Calculated properties

ωB97X-D3(BJ) predicts that gaseous MgCpCl⁺ (doublet, cation of: chloro(cyclopentadienyl)magnesium) has a shortest center-to-ligand Mg-C distance of 2.424 angstrom, a longest Mg–C distance from the central atom to a ligand of 2.456 angstrom, a Mg–Cl distance of 2.133 angstrom and a Cl–Mg–Cp bond angle of 179 deg.